DFT results

MS-PBEl gives Au substituting for Al in L12 TiAl3 (Pm-3m) (1 in 24) (remark: doubtful: it includes the strain energy of another functional's geometry) an energy of substitution of -1.39 eV.
DFT-r2SCAN gives a 2D form of TaNbAgS4 a near-Fermi-level density of states (DOS, window half-width ≈ 0.4 eV) of 0.404 states/eV per atom.